DFT results

At the r2SCAN meta-GGA level, the Ca-Zn-Ga compound CaZn₁₀Ga₂ (space group Fmmm) shows an average Bader charge of Ca of 1.34 e, an average Bader charge of Zn of -0.08 e and an average Bader charge of Ga of -0.26 e.
According to r2SCAN meta-GGA, Ca₂SiS₄ (space group P2₁) has an average Bader charge of Ca of 1.56 e, an average Bader charge of Si of 2.71 e and an average Bader charge of S of -1.46 e.
According to r2SCAN+rVV10, K₅InI₆ (potassium indium iodide) (space group C2/m) has an average Bader charge of K of 0.83 e, an average Bader charge of In of 0.64 e and an average Bader charge of I of -0.79 e.
According to r2SCAN+rVV10, C14H10BrMnN2O3S (space group P-1) has an average Bader charge of N of -1.31 e, an average Bader charge of H of 0.09 e, an average Bader charge of Mn of 1.21 e, an average Bader charge of C of 0.33 e, an average Bader charge of O of -1.21 e and an average Bader charge of S of 0.17 e.
At the r2SCAN meta-GGA level, VRuP (space group P-62m) shows an average Bader charge of V of 1.22 e, an average Bader charge of Ru of -0.35 e and an average Bader charge of P of -0.87 e.
At the r2SCAN meta-GGA level, Ti4Cu2In5 (space group P2/m) shows an average Bader charge of Ti of 1.12 e, an average Bader charge of Cu of -1.02 e and an average Bader charge of In of -0.49 e.
At the r2SCAN+rVV10 level, C₁₆H₁₅BrN₂O₂ (space group Cc) shows an average Bader charge of C of 0.23 e, an average Bader charge of H of 0.10 e, an average Bader charge of O of -1.23 e, an average Bader charge of N of -1.29 e and an average Bader charge of Br of -0.05 e.
At the r2SCAN+rVV10 level, La₃Sb₂Te (space group Immm) shows an average Bader charge of La of 1.57 e, an average Bader charge of Sb of -1.67 e and an average Bader charge of Te of -1.37 e.
According to r2SCAN meta-GGA, Mg₂WRh₅B₂ (magnesium tungsten rhodium boride) (space group P4/mbm) has an average Bader charge of Mg of 1.64 e, an average Bader charge of W of 0.74 e, an average Bader charge of Rh of -0.79 e and an average Bader charge of B of -0.04 e.
According to r2SCAN+rVV10, K₃CaCe₂S₆ (potassium calcium cerium sulfide) (space group C2/m) has an average Bader charge of K of 0.81 e, an average Bader charge of Ca of 1.53 e, an average Bader charge of Ce of 1.96 e and an average Bader charge of S of -1.31 e.
At the r2SCAN meta-GGA level, the La-Ag-In compound La₂Ag₂In (space group Cmmm) shows an average Bader charge of La of 1.33 e, an average Bader charge of Ag of -0.82 e and an average Bader charge of In of -1.01 e.
According to r2SCAN+U, MnUO4 (space group Imma) has an average Bader charge of Mn of 1.63 e, an average Bader charge of U of 3.01 e and an average Bader charge of O of -1.16 e.
According to r2SCAN+rVV10, Tl₃Ba₂US₆ (thallium barium uranium sulfide) (space group C2/m) has an average Bader charge of Tl of 0.58 e, an average Bader charge of Ba of 1.48 e, an average Bader charge of U of 2.16 e and an average Bader charge of S of -1.14 e.
At the r2SCAN+rVV10 level, LiYPaSe₄ (lithium yttrium protactinium selenide) (space group Imma) shows an average Bader charge of Li of 0.90 e, an average Bader charge of Y of 1.96 e, an average Bader charge of Pa of 2.13 e and an average Bader charge of Se of -1.25 e.
According to r2SCAN meta-GGA, ScMg3Zn4 (space group I4/mmm) has an average Bader charge of Sc of 1.39 e, an average Bader charge of Mg of 1.54 e and an average Bader charge of Zn of -1.50 e.
At the r2SCAN meta-GGA level, La₂MoTe₃O₁₂ (space group Pnma) shows an average Bader charge of La of 2.29 e, an average Bader charge of Mo of 2.70 e, an average Bader charge of Te of 2.36 e and an average Bader charge of O of -1.20 e.